Computed values

## gas-phase abstraction pathway from Ti(CH3)Cl3 + NH2 to Ti(CH2)Cl3 + NH3
transition-state theory with Eckart tunneling on PW6B95-D3(BJ)//ωB97X-D3(BJ) results
remark: not checked against measurements
log10 of the bimolecular rate constant in cm³/(molecule·s) at 100 °C (high-pressure limit): -14.8
log10 of the bimolecular rate constant in cm³/(molecule·s) at 200 °C (high-pressure limit): -14.5
log10 of the bimolecular rate constant in cm³/(molecule·s) at 300 °C (high-pressure limit): -14.2
log10 of the bimolecular rate constant in cm³/(molecule·s) at 400 °C (high-pressure limit): -14.0

## the gas-phase ligand exchange WCl5 + GeH4 → WHCl4 + GeH3Cl
transition-state theory with Eckart tunneling on PBE0-D3(BJ)//ωB97X-D3(BJ) results
remark: not checked against measurements; strong spin-orbit coupling is left out
log10 of the bimolecular rate constant in cm³/(molecule·s) at 100 °C (high-pressure limit): -22.8
log10 of the bimolecular rate constant in cm³/(molecule·s) at 200 °C (high-pressure limit): -20.8
log10 of the bimolecular rate constant in cm³/(molecule·s) at 300 °C (high-pressure limit): -19.4
log10 of the bimolecular rate constant in cm³/(molecule·s) at 400 °C (high-pressure limit): -18.4

## ligand redistribution Ta(CH3)3I2(g) + Al(CH3)3(g) → Ta(CH3)4I(g) + Al(CH3)2I(g)
transition-state theory with Eckart tunneling on PW6B95-D3(BJ)//ωB97X-D3(BJ) results
remark: not checked against measurements; a lower saddle may exist; overstated, as the saddle lies below the reactants
log10 of the bimolecular rate constant in cm³/(molecule·s) at 100 °C (high-pressure limit): -13.7
log10 of the bimolecular rate constant in cm³/(molecule·s) at 200 °C (high-pressure limit): -14.0
log10 of the bimolecular rate constant in cm³/(molecule·s) at 300 °C (high-pressure limit): -14.2
log10 of the bimolecular rate constant in cm³/(molecule·s) at 400 °C (high-pressure limit): -14.2

## reaction of WH2(CH3)4 with H2 to form WH3(CH3)3 and CH4 in the gas phase
transition-state theory with Eckart tunneling on PBE0-D3(BJ)//ωB97X-D3(BJ) results
remark: the same calculation in ωB97M-V missed its lab check on rates
log10 of the bimolecular rate constant in cm³/(molecule·s) at 100 °C (high-pressure limit): -19.2
log10 of the bimolecular rate constant in cm³/(molecule·s) at 200 °C (high-pressure limit): -17.9
log10 of the bimolecular rate constant in cm³/(molecule·s) at 300 °C (high-pressure limit): -16.9
log10 of the bimolecular rate constant in cm³/(molecule·s) at 400 °C (high-pressure limit): -16.3

## reaction of WOCl3F with HF to form WOCl2F2 and HCl in the gas phase
transition-state theory with Eckart tunneling on ωB97M-V//ωB97X-D3(BJ) results
remark: this method missed its lab check on rates
log10 of the bimolecular rate constant in cm³/(molecule·s) at 100 °C (high-pressure limit): -16.4
log10 of the bimolecular rate constant in cm³/(molecule·s) at 200 °C (high-pressure limit): -15.8
log10 of the bimolecular rate constant in cm³/(molecule·s) at 300 °C (high-pressure limit): -15.3
log10 of the bimolecular rate constant in cm³/(molecule·s) at 400 °C (high-pressure limit): -15.0

## reaction ZnCl2(g) + Si2Cl6(g) → Zn(SiCl3)Cl(g) + SiCl4(g)
transition-state theory with Eckart tunneling on CCSD(T)//ωB97X-D3(BJ) results
remark: not checked against measurements; its basis overbinds saddles with such heavy atoms, so the barrier is probably too low
log10 of the bimolecular rate constant in cm³/(molecule·s) at 100 °C (high-pressure limit): -36.6
log10 of the bimolecular rate constant in cm³/(molecule·s) at 200 °C (high-pressure limit): -31.8
log10 of the bimolecular rate constant in cm³/(molecule·s) at 300 °C (high-pressure limit): -28.7
log10 of the bimolecular rate constant in cm³/(molecule·s) at 400 °C (high-pressure limit): -26.5

## the gas-phase abstraction Al(C2H5)3 + CF3 → Al(CH3CH)(C2H5)2 + CHF3
transition-state theory with Eckart tunneling on ωB97M-V//ωB97X-D3(BJ) results
log10 of the bimolecular rate constant in cm³/(molecule·s) at 100 °C (high-pressure limit): -16.1
log10 of the bimolecular rate constant in cm³/(molecule·s) at 200 °C (high-pressure limit): -15.7
log10 of the bimolecular rate constant in cm³/(molecule·s) at 300 °C (high-pressure limit): -15.5
log10 of the bimolecular rate constant in cm³/(molecule·s) at 400 °C (high-pressure limit): -15.2

## gas-phase ligand exchange Ta(N(CH3)2)5 + SiH2Cl2 → TaH(N(CH3)2)4 + SiHCl2N(CH3)2
transition-state theory with Eckart tunneling on r2SCAN-D4//ωB97X-D3(BJ) results
remark: not checked against measurements; overstated, as the saddle lies below the reactants
log10 of the bimolecular rate constant in cm³/(molecule·s) at 100 °C (high-pressure limit): -20.4
log10 of the bimolecular rate constant in cm³/(molecule·s) at 200 °C (high-pressure limit): -19.8
log10 of the bimolecular rate constant in cm³/(molecule·s) at 300 °C (high-pressure limit): -19.4
log10 of the bimolecular rate constant in cm³/(molecule·s) at 400 °C (high-pressure limit): -19.1

## the gas-phase abstraction SiH3N(CH3)2 + CF3 → SiH3N(CH2)(CH3) + CHF3
transition-state theory with Eckart tunneling on CCSD(T)//ωB97X-D3(BJ) results
remark: this method's rates of abstraction were about tenfold off measurements
log10 of the bimolecular rate constant in cm³/(molecule·s) at 100 °C (high-pressure limit): -16.7
log10 of the bimolecular rate constant in cm³/(molecule·s) at 200 °C (high-pressure limit): -16.2
log10 of the bimolecular rate constant in cm³/(molecule·s) at 300 °C (high-pressure limit): -15.8
log10 of the bimolecular rate constant in cm³/(molecule·s) at 400 °C (high-pressure limit): -15.5

## gas-phase abstraction MoH2(EtCp)2 + H → MoH2(cyclo[C(CH2CH2)CHCHCHCH])(EtCp) + H2
transition-state theory with Eckart tunneling on r2SCAN-D4//ωB97X-D3(BJ) results
remark: not checked against measurements
log10 of the bimolecular rate constant in cm³/(molecule·s) at 100 °C (high-pressure limit): -12.1
log10 of the bimolecular rate constant in cm³/(molecule·s) at 200 °C (high-pressure limit): -11.9
log10 of the bimolecular rate constant in cm³/(molecule·s) at 300 °C (high-pressure limit): -11.7
log10 of the bimolecular rate constant in cm³/(molecule·s) at 400 °C (high-pressure limit): -11.5

## gas-phase abstraction pathway from SiH3N(CH3)2 + NH2 to SiH3N(CH2)(CH3) + NH3
transition-state theory with Eckart tunneling on CCSD(T)//ωB97X-D3(BJ) results
remark: this method's rates of abstraction were about tenfold off measurements
log10 of the bimolecular rate constant in cm³/(molecule·s) at 100 °C (high-pressure limit): -15.6
log10 of the bimolecular rate constant in cm³/(molecule·s) at 200 °C (high-pressure limit): -15.1
log10 of the bimolecular rate constant in cm³/(molecule·s) at 300 °C (high-pressure limit): -14.7
log10 of the bimolecular rate constant in cm³/(molecule·s) at 400 °C (high-pressure limit): -14.4

## gas-phase protolysis Al(CH3CH(CH3)O)(CH3)2 + CH3SH → Al(CH3S)(CH3)2 + CH3CH(CH3)OH
transition-state theory with Eckart tunneling on ωB97M-V//ωB97X-D3(BJ) results
remark: this method missed its lab check on rates; overstated, as the saddle lies below the reactants
log10 of the bimolecular rate constant in cm³/(molecule·s) at 100 °C (high-pressure limit): -14.3
log10 of the bimolecular rate constant in cm³/(molecule·s) at 200 °C (high-pressure limit): -13.9
log10 of the bimolecular rate constant in cm³/(molecule·s) at 300 °C (high-pressure limit): -14.1
log10 of the bimolecular rate constant in cm³/(molecule·s) at 400 °C (high-pressure limit): -14.2

## ligand redistribution Hf(C2H5)Cl3(g) + Zn(C2H5)2(g) → Hf(C2H5)2Cl2(g) + Zn(C2H5)Cl(g)
transition-state theory with Eckart tunneling on PW6B95-D3(BJ)//ωB97X-D3(BJ) results
remark: not checked against measurements; a lower saddle may exist; part of the path wasn't followed, so the barrier may be higher; overstated, as the saddle lies below the reactants
log10 of the bimolecular rate constant in cm³/(molecule·s) at 100 °C (high-pressure limit): -15.6
log10 of the bimolecular rate constant in cm³/(molecule·s) at 200 °C (high-pressure limit): -15.7
log10 of the bimolecular rate constant in cm³/(molecule·s) at 300 °C (high-pressure limit): -15.8
log10 of the bimolecular rate constant in cm³/(molecule·s) at 400 °C (high-pressure limit): -15.8

## gas-phase ligand exchange Cu(acac)2 + Si2H6 → CuH(acac) + CH3C(O)CHC(CH3)OSiH2SiH3, acac: acetylacetonate
transition-state theory with Eckart tunneling on PBE0-D3(BJ)//ωB97X-D3(BJ) results
remark: not checked against measurements; a lower saddle may exist
log10 of the bimolecular rate constant in cm³/(molecule·s) at 100 °C (high-pressure limit): -26.1
log10 of the bimolecular rate constant in cm³/(molecule·s) at 200 °C (high-pressure limit): -23.8
log10 of the bimolecular rate constant in cm³/(molecule·s) at 300 °C (high-pressure limit): -22.2
log10 of the bimolecular rate constant in cm³/(molecule·s) at 400 °C (high-pressure limit): -21.1

## gas-phase protolysis Mo(N(CH3)2)4 + (CH3)3CNH2 → Mo((CH3)3CNH)(N(CH3)2)3 + HN(CH3)2
transition-state theory with Eckart tunneling on ωB97M-V//ωB97X-D3(BJ) results
remark: this method missed its lab check on rates; part of the path wasn't followed, so the barrier may be higher
log10 of the bimolecular rate constant in cm³/(molecule·s) at 100 °C (high-pressure limit): -26.5
log10 of the bimolecular rate constant in cm³/(molecule·s) at 200 °C (high-pressure limit): -24.3
log10 of the bimolecular rate constant in cm³/(molecule·s) at 300 °C (high-pressure limit): -22.7
log10 of the bimolecular rate constant in cm³/(molecule·s) at 400 °C (high-pressure limit): -21.6

## ligand redistribution MoO2Cl2(g) + BBr3(g) → MoO2BrCl(g) + BBr2Cl(g)
transition-state theory with Eckart tunneling on ωB97M-V//ωB97X-D3(BJ) results
remark: not checked against measurements
log10 of the bimolecular rate constant in cm³/(molecule·s) at 100 °C (high-pressure limit): -19.8
log10 of the bimolecular rate constant in cm³/(molecule·s) at 200 °C (high-pressure limit): -18.8
log10 of the bimolecular rate constant in cm³/(molecule·s) at 300 °C (high-pressure limit): -18.2
log10 of the bimolecular rate constant in cm³/(molecule·s) at 400 °C (high-pressure limit): -17.7

## oxidative addition reaction RhCl3 + H2S → RhH(SH)Cl3 in the gas phase
transition-state theory with Eckart tunneling on r2SCAN-D4//ωB97X-D3(BJ) results
remark: the same calculation in ωB97M-V missed its lab check on rates; a ground state's spin is unsure; needs a change of spin, so may be far slower; another path, which needs no crossing of spins, may set the rate; may be far slower at low pressure
base-10 logarithm of the bimolecular rate constant in cm³ molecule⁻¹ s⁻¹ for the triplet path at 100 °C in the high-pressure limit: -9.4
base-10 logarithm of the bimolecular rate constant in cm³ molecule⁻¹ s⁻¹ for the triplet path at 200 °C in the high-pressure limit: -9.4
base-10 logarithm of the bimolecular rate constant in cm³ molecule⁻¹ s⁻¹ for the triplet path at 300 °C in the high-pressure limit: -9.4
base-10 logarithm of the bimolecular rate constant in cm³ molecule⁻¹ s⁻¹ for the triplet path at 400 °C in the high-pressure limit: -9.6

## gas-phase reaction Al(CH3CH(CH3)O)(CH3)2 + SiCl(OSiH3)3 → Al(CH3)2Cl + Si(OSiH3)3(OCH(CH3)2), second reactant: a molecular model of a chloride; surface modeled: silica
transition-state theory with Eckart tunneling on r2SCAN-D4//ωB97X-D3(BJ) results
remark: not checked against measurements; overstated, as the saddle lies below the reactants
log10 of the bimolecular rate constant in cm³/(molecule·s) at 100 °C (high-pressure limit): -15.3
log10 of the bimolecular rate constant in cm³/(molecule·s) at 200 °C (high-pressure limit): -15.8
log10 of the bimolecular rate constant in cm³/(molecule·s) at 300 °C (high-pressure limit): -16.1
log10 of the bimolecular rate constant in cm³/(molecule·s) at 400 °C (high-pressure limit): -16.3

## gas-phase oxidative addition CuCp + HCl → CuHCpCl
transition-state theory with Eckart tunneling on PW6B95-D3(BJ)//ωB97X-D3(BJ) results
remark: the same calculation in ωB97M-V missed its lab check on rates; needs a change of spin, so may be far slower; may be far slower at low pressure; a path in another spin may be far faster
base-10 logarithm of the bimolecular rate constant in cm³ molecule⁻¹ s⁻¹ for the triplet path at 100 °C in the high-pressure limit: -31.2
base-10 logarithm of the bimolecular rate constant in cm³ molecule⁻¹ s⁻¹ for the triplet path at 200 °C in the high-pressure limit: -27.0
base-10 logarithm of the bimolecular rate constant in cm³ molecule⁻¹ s⁻¹ for the triplet path at 300 °C in the high-pressure limit: -24.3
base-10 logarithm of the bimolecular rate constant in cm³ molecule⁻¹ s⁻¹ for the triplet path at 400 °C in the high-pressure limit: -22.3

## the gas-phase abstraction Ni(Me-amd)2 + OH → Ni(CH3NC(CH2)NCH3)(Me-amd) + H2O, Me-amd: N,N'-dimethylacetamidinate
transition-state theory with Eckart tunneling on ωB97M-V//ωB97X-D3(BJ) results
remark: not checked against measurements; overstated, as the saddle lies below the reactants
log10 of the bimolecular rate constant in cm³/(molecule·s) at 100 °C (high-pressure limit): -9.3
log10 of the bimolecular rate constant in cm³/(molecule·s) at 200 °C (high-pressure limit): -9.3
log10 of the bimolecular rate constant in cm³/(molecule·s) at 300 °C (high-pressure limit): -9.6
log10 of the bimolecular rate constant in cm³/(molecule·s) at 400 °C (high-pressure limit): -10.1

## reaction MoOCl3(g) + SiH2Cl2(g) → MoO(SiHCl2)Cl2(g) + HCl(g)
transition-state theory with Eckart tunneling on PBE0-D3(BJ)//ωB97X-D3(BJ) results
remark: not checked against measurements
log10 of the bimolecular rate constant in cm³/(molecule·s) at 100 °C (high-pressure limit): -28.2
log10 of the bimolecular rate constant in cm³/(molecule·s) at 200 °C (high-pressure limit): -25.5
log10 of the bimolecular rate constant in cm³/(molecule·s) at 300 °C (high-pressure limit): -23.6
log10 of the bimolecular rate constant in cm³/(molecule·s) at 400 °C (high-pressure limit): -22.3

## reaction of B(CH3)3 with CH3OH to form B(CH3)2(OCH3) and CH4 in the gas phase
transition-state theory with Eckart tunneling on CCSD(T)//ωB97X-D3(BJ) results
remark: the same calculation in ωB97M-V missed its lab check on rates
log10 of the bimolecular rate constant in cm³/(molecule·s) at 100 °C (high-pressure limit): -26.1
log10 of the bimolecular rate constant in cm³/(molecule·s) at 200 °C (high-pressure limit): -23.7
log10 of the bimolecular rate constant in cm³/(molecule·s) at 300 °C (high-pressure limit): -22.1
log10 of the bimolecular rate constant in cm³/(molecule·s) at 400 °C (high-pressure limit): -20.9

## reaction of SiH2I2 with (CH3)3CNH2 to form SiHI2NHC(CH3)3 and H2 in the gas phase
transition-state theory with Eckart tunneling on PBE0-D3(BJ)//ωB97X-D3(BJ) results
remark: the same calculation in ωB97M-V missed its lab check on rates
log10 of the bimolecular rate constant in cm³/(molecule·s) at 100 °C (high-pressure limit): -31.5
log10 of the bimolecular rate constant in cm³/(molecule·s) at 200 °C (high-pressure limit): -28.4
log10 of the bimolecular rate constant in cm³/(molecule·s) at 300 °C (high-pressure limit): -26.3
log10 of the bimolecular rate constant in cm³/(molecule·s) at 400 °C (high-pressure limit): -24.7